β-silicon carbide; r²SCAN; hole effective mass m_h* harmonically averaged over directions: 0.477 m_e [measured: hole mass 0.45 m_e (3C)]
tetragonal ScHf₂TaO₈ (#82), (001) biaxial strain, ε_∥ = +3%, ε_⊥ = 0; GGA-PBEsol (remark: doubtful); hole effective mass m_h* harmonically averaged over directions: 1.766 m_e
tetragonal Pb₂HfZrO₆ (#123); GGA-PBEsol (remark: doubtful); hole effective mass m_h* harmonically averaged over directions: 0.463 m_e
monoclinic CsLuC₂O₆ (#15), -2% uniaxial strain parallel to [100]; r²SCAN (remark: doubtful); hole effective mass m_h* harmonically averaged over directions: 2.980 m_e
orthorhombic SrMgO₂ (#62); GGA-PBE (remark: doubtful); hole effective mass m_h* harmonically averaged over directions: 1.189 m_e
tetragonal Li₄PbSe₂I₂ (#123); WC; hole effective mass m_h* harmonically averaged over directions: 0.945 m_e
SbFeO3 (R3m); r²SCAN+rVV10; hole effective mass m_h* harmonically averaged over directions: 1.416 m_e; maximum spin magnetic moment on a single atom: 3.974 Bohr magnetons
rhombohedral Sr₂Zr₇O₁₆ (#148); GGA-PBE; hole effective mass m_h* harmonically averaged over directions: 2.996 m_e